At the r2SCAN level, La4Ag2Au5 in P2/m shows an imaginary part of the dielectric constant due to interband transitions at 0.5 eV of 85, an imaginary part of the dielectric constant due to interband transitions at 0.75 eV of 52, an imaginary part of the dielectric constant due to interband transitions at 1 eV of 37, an imaginary part of the dielectric constant due to interband transitions at 1.25 eV of 28, an imaginary part of the dielectric constant due to interband transitions at 1.5 eV of 17 and an imaginary part of the dielectric constant due to interband transitions at 2 eV of 10.
At the r2SCAN level, TaNi3Pd2 in Cmmm shows an imaginary part of the dielectric constant due to interband transitions at 0.5 eV of 68, an imaginary part of the dielectric constant due to interband transitions at 0.75 eV of 39, an imaginary part of the dielectric constant due to interband transitions at 1 eV of 35, an imaginary part of the dielectric constant due to interband transitions at 1.25 eV of 46, an imaginary part of the dielectric constant due to interband transitions at 1.5 eV of 54 and an imaginary part of the dielectric constant due to interband transitions at 2 eV of 28.
At the r2SCAN level, BaAg2Au in R3m shows an imaginary part of the dielectric constant due to interband transitions at 3 eV of 6.7 and an imaginary part of the dielectric constant due to interband transitions at 5 eV of 5.0.
At the r2SCAN level, Sc2VRu5Si2 in P4/mbm, tetragonal shows an imaginary part of the dielectric constant due to interband transitions at 3 eV of 25 and an imaginary part of the dielectric constant due to interband transitions at 5 eV of 11.
At the r2SCAN level, LaAuSi2 in Cmcm, orthorhombic shows an imaginary part of the dielectric constant due to interband transitions at 0.5 eV of 49, an imaginary part of the dielectric constant due to interband transitions at 0.75 eV of 30, an imaginary part of the dielectric constant due to interband transitions at 1 eV of 25, an imaginary part of the dielectric constant due to interband transitions at 1.25 eV of 29, an imaginary part of the dielectric constant due to interband transitions at 1.5 eV of 24 and an imaginary part of the dielectric constant due to interband transitions at 2 eV of 20.
At the r2SCAN level, La3NiSn7 in Amm2 shows an imaginary part of the dielectric constant due to interband transitions at 3 eV of 14 and an imaginary part of the dielectric constant due to interband transitions at 5 eV of 7.3.
At the r2SCAN level, Sc4RhAu3 in Pmmm, orthorhombic shows an imaginary part of the dielectric constant due to interband transitions at 3 eV of 7.0 and an imaginary part of the dielectric constant due to interband transitions at 5 eV of 8.5.
According to r2SCAN, Zr2ZnGe in P21/m, monoclinic has an imaginary part of the dielectric constant due to interband transitions at 3 eV of 13 and an imaginary part of the dielectric constant due to interband transitions at 5 eV of 9.5.
At the r2SCAN level, Y4Ni2Ag5 in P2/m shows an imaginary part of the dielectric constant due to interband transitions at 0.5 eV of 80, an imaginary part of the dielectric constant due to interband transitions at 0.75 eV of 41, an imaginary part of the dielectric constant due to interband transitions at 1 eV of 27, an imaginary part of the dielectric constant due to interband transitions at 1.25 eV of 25, an imaginary part of the dielectric constant due to interband transitions at 1.5 eV of 22 and an imaginary part of the dielectric constant due to interband transitions at 2 eV of 15.
According to r2SCAN, Ni7SnP2 in I4/mmm, tetragonal has an imaginary part of the dielectric constant due to interband transitions at 0.5 eV of 56, an imaginary part of the dielectric constant due to interband transitions at 0.75 eV of 52, an imaginary part of the dielectric constant due to interband transitions at 1 eV of 37, an imaginary part of the dielectric constant due to interband transitions at 1.25 eV of 31, an imaginary part of the dielectric constant due to interband transitions at 1.5 eV of 24 and an imaginary part of the dielectric constant due to interband transitions at 2 eV of 16.
According to r2SCAN, BaCa3Rh in Imm2, orthorhombic has an imaginary part of the dielectric constant due to interband transitions at 3 eV of 5.8 and an imaginary part of the dielectric constant due to interband transitions at 5 eV of 2.5.
According to r2SCAN, SrPdAg in Cmcm, orthorhombic has an imaginary part of the dielectric constant due to interband transitions at 3 eV of 6.9 and an imaginary part of the dielectric constant due to interband transitions at 5 eV of 3.7.
According to r2SCAN+rVV10, Tl8HgO4 in C2/m, monoclinic has an imaginary part of the dielectric constant due to interband transitions at 3 eV of 7.9 and an imaginary part of the dielectric constant due to interband transitions at 5 eV of 6.5.
According to r2SCAN, Fe2Ir3 in R-3m has an imaginary part of the dielectric constant due to interband transitions at 3 eV of 19 and an imaginary part of the dielectric constant due to interband transitions at 5 eV of 6.7.
At the r2SCAN level, Sc3SnB in Pm-3m, cubic shows an imaginary part of the dielectric constant due to interband transitions at 0.5 eV of 17, an imaginary part of the dielectric constant due to interband transitions at 0.75 eV of 14, an imaginary part of the dielectric constant due to interband transitions at 1 eV of 13, an imaginary part of the dielectric constant due to interband transitions at 1.25 eV of 18, an imaginary part of the dielectric constant due to interband transitions at 1.5 eV of 20 and an imaginary part of the dielectric constant due to interband transitions at 2 eV of 17.
According to r2SCAN, Y6MgRu5 in Immm, orthorhombic has an imaginary part of the dielectric constant due to interband transitions at 0.5 eV of 72, an imaginary part of the dielectric constant due to interband transitions at 0.75 eV of 50, an imaginary part of the dielectric constant due to interband transitions at 1 eV of 37, an imaginary part of the dielectric constant due to interband transitions at 1.25 eV of 22, an imaginary part of the dielectric constant due to interband transitions at 1.5 eV of 18 and an imaginary part of the dielectric constant due to interband transitions at 2 eV of 13.
According to r2SCAN, Sr2Pt4InSn3 in P-4m2, tetragonal has an imaginary part of the dielectric constant due to interband transitions at 0.5 eV of 74, an imaginary part of the dielectric constant due to interband transitions at 0.75 eV of 48, an imaginary part of the dielectric constant due to interband transitions at 1 eV of 34, an imaginary part of the dielectric constant due to interband transitions at 1.25 eV of 22, an imaginary part of the dielectric constant due to interband transitions at 1.5 eV of 17 and an imaginary part of the dielectric constant due to interband transitions at 2 eV of 15.
According to r2SCAN, HfNbSi2 in Pmc21, orthorhombic has an imaginary part of the dielectric constant due to interband transitions at 3 eV of 14 and an imaginary part of the dielectric constant due to interband transitions at 5 eV of 12.
At the r2SCAN level, MnPdAu2 in P4/mmm, tetragonal shows an imaginary part of the dielectric constant due to interband transitions at 0.5 eV of 36, an imaginary part of the dielectric constant due to interband transitions at 0.75 eV of 36, an imaginary part of the dielectric constant due to interband transitions at 1 eV of 42, an imaginary part of the dielectric constant due to interband transitions at 1.25 eV of 35, an imaginary part of the dielectric constant due to interband transitions at 1.5 eV of 31 and an imaginary part of the dielectric constant due to interband transitions at 2 eV of 21.
At the r2SCAN level, PuPt5 in F-43m, cubic shows an imaginary part of the dielectric constant due to interband transitions at 3 eV of 15 and an imaginary part of the dielectric constant due to interband transitions at 5 eV of 8.6.
According to r2SCAN, YMoRu in Imma, orthorhombic has an imaginary part of the dielectric constant due to interband transitions at 0.5 eV of 76, an imaginary part of the dielectric constant due to interband transitions at 0.75 eV of 61, an imaginary part of the dielectric constant due to interband transitions at 1 eV of 44, an imaginary part of the dielectric constant due to interband transitions at 1.25 eV of 36, an imaginary part of the dielectric constant due to interband transitions at 1.5 eV of 35 and an imaginary part of the dielectric constant due to interband transitions at 2 eV of 35.
According to r2SCAN, V4ZnGeC2 in P-6m2, hexagonal has an imaginary part of the dielectric constant due to interband transitions at 3 eV of 15 and an imaginary part of the dielectric constant due to interband transitions at 5 eV of 13.
At the r2SCAN level, Sc6OsZn5 in Cmmm shows an imaginary part of the dielectric constant due to interband transitions at 3 eV of 13 and an imaginary part of the dielectric constant due to interband transitions at 5 eV of 8.8.
At the r2SCAN level, Mg2Pd6Te in P-62m, hexagonal shows an imaginary part of the dielectric constant due to interband transitions at 3 eV of 9.4 and an imaginary part of the dielectric constant due to interband transitions at 5 eV of 5.4.
At the r2SCAN level, Ta8Rh in I4/mmm, tetragonal shows an imaginary part of the dielectric constant due to interband transitions at 0.5 eV of 136, an imaginary part of the dielectric constant due to interband transitions at 0.75 eV of 54, an imaginary part of the dielectric constant due to interband transitions at 1 eV of 41, an imaginary part of the dielectric constant due to interband transitions at 1.25 eV of 39, an imaginary part of the dielectric constant due to interband transitions at 1.5 eV of 32 and an imaginary part of the dielectric constant due to interband transitions at 2 eV of 22.
According to r2SCAN, YMgCo4 in F-43m, cubic has an imaginary part of the dielectric constant due to interband transitions at 3 eV of 9.7 and an imaginary part of the dielectric constant due to interband transitions at 5 eV of 8.2.
According to r2SCAN, Sr3Rh4Sb4 in Immm, orthorhombic has an imaginary part of the dielectric constant due to interband transitions at 0.5 eV of 67, an imaginary part of the dielectric constant due to interband transitions at 0.75 eV of 32, an imaginary part of the dielectric constant due to interband transitions at 1 eV of 22, an imaginary part of the dielectric constant due to interband transitions at 1.25 eV of 20, an imaginary part of the dielectric constant due to interband transitions at 1.5 eV of 17 and an imaginary part of the dielectric constant due to interband transitions at 2 eV of 11.
According to r2SCAN, Y6Ir2Ge in Immm, orthorhombic has an imaginary part of the dielectric constant due to interband transitions at 0.5 eV of 62, an imaginary part of the dielectric constant due to interband transitions at 0.75 eV of 41, an imaginary part of the dielectric constant due to interband transitions at 1 eV of 30, an imaginary part of the dielectric constant due to interband transitions at 1.25 eV of 27, an imaginary part of the dielectric constant due to interband transitions at 1.5 eV of 24 and an imaginary part of the dielectric constant due to interband transitions at 2 eV of 19.
At the r2SCAN level, Sc3GeN in Pm-3m, cubic shows an imaginary part of the dielectric constant due to interband transitions at 0.5 eV of 2.2, an imaginary part of the dielectric constant due to interband transitions at 0.75 eV of 2.3, an imaginary part of the dielectric constant due to interband transitions at 1 eV of 20, an imaginary part of the dielectric constant due to interband transitions at 1.25 eV of 35, an imaginary part of the dielectric constant due to interband transitions at 1.5 eV of 22 and an imaginary part of the dielectric constant due to interband transitions at 2 eV of 6.5.
According to r2SCAN, Y4GaS3 in I4/mmm, tetragonal has an imaginary part of the dielectric constant due to interband transitions at 0.5 eV of 22, an imaginary part of the dielectric constant due to interband transitions at 0.75 eV of 14, an imaginary part of the dielectric constant due to interband transitions at 1 eV of 15, an imaginary part of the dielectric constant due to interband transitions at 1.25 eV of 17, an imaginary part of the dielectric constant due to interband transitions at 1.5 eV of 14 and an imaginary part of the dielectric constant due to interband transitions at 2 eV of 11.
At the r2SCAN+rVV10 level, Th2IrBr2 in R-3m, rhombohedral shows an imaginary part of the dielectric constant due to interband transitions at 3 eV of 4.8 and an imaginary part of the dielectric constant due to interband transitions at 5 eV of 6.5.
According to r2SCAN+rVV10, InSb2Se in P21/m, monoclinic has an imaginary part of the dielectric constant due to interband transitions at 3 eV of 16 and an imaginary part of the dielectric constant due to interband transitions at 5 eV of 6.5.